| formula | space group | theory | density [g/cm³] | energy above competing phases [meV/atom] | cohesive energy [eV/atom] | states at Fermi level [per eV per atom] |
|---|---|---|---|---|---|---|
| CrCa2SiN4 | #5 | r2SCAN+rVV10 | 3.62 | 109 | 5.23 | 0.05 |